Calculated properties

Formula & Symmetry & Case & Functional & Result \\
\hline
Al$_3$Br$_4$NiTe$_4$ & P1, No. 1 & - & rev-vdW-DF2 & formation energy per atom -0.68 eV atom⁻¹ \\
TaTeSe3 & Ama2 & - & PBEsol & volume per atom 23.7 Å3/atom \\
CGeSi$_6$ & Pmm2, No. 25 & neutral Si-site vacancy (site 4 of 6), 32-atom cell, from the pure elements & SevenNet-0 (machine-learned potential) & formation energy 0.98 eV \\
CrN$_5$Ti$_2$Zr$_2$ & I4/mmm, No. 139 & - & PBEsol & electronic DOS in a window of about ±0.2 eV centered on the Fermi energy 0.381 states/eV per atom; spin polarization around the Fermi energy -7.87 %; isotropic shear modulus μ (Hill approximation) 167.2 GPa; Young's modulus E in the Hill approximation 414.1 GPa; single-crystal elastic constant C11 487.8 GPa; single-crystal elastic constant C12 189.1 GPa \\
S$_7$TeVW$_3$ & P1, No. 1 & Sb dopant on a W site (next to 6 S), 1 in 6 & r2SCAN+SOC & electronic DOS in a window of about ±0.4 eV centered on the Fermi energy 0.242 states/eV per atom \\
Ag$_3$Al$_2$B$_2$NaS$_8$ & C2, No. 5 & - & PBEsol & electron effective mass m* 0.24 m_e \\
AuNSr$_2$ & P2$_1$/m, No. 11 & (010) surface plane, 7.8 Å film & LDA & IP 3.12 eV \\
AsCuSe$_2$ & Pna2$_1$, No. 33 & (100) surface plane, 3.8 Å film & HISS & IP 6.01 eV \\